| crystal | space group | system | theory | surface energy γ [J/m2] |
|---|---|---|---|---|
| CsCl-type TaMo | - | (211) slab | r2SCAN meta-GGA | 3.2 |
| Fe9O10 (iron oxide) | P-1, triclinic | (001) slab | r²SCAN+U | 0.1 |
| LiBaCuTe2 (lithium barium copper telluride) | Fddd, orthorhombic | (103) slab | r2SCAN meta-GGA | 0.3 |
| MgRh2Ga intermetallic | Fm-3m, cubic | (210) slab | r2SCAN meta-GGA | 2.1 |
| Hf2TiW3 | P63/mmc | (20-23) surface | r2SCAN meta-GGA | 2.8 |
| MgNbAl2 intermetallic | P4/mmm, tetragonal | (101) slab | GGA-PBEsol | 1.5 |
| GeSb7 | Pm, monoclinic | (100) slab | r2SCAN meta-GGA | 0.3 |
| SrCu6In6 intermetallic | Immm, orthorhombic | (010) slab | r2SCAN meta-GGA | 0.8 |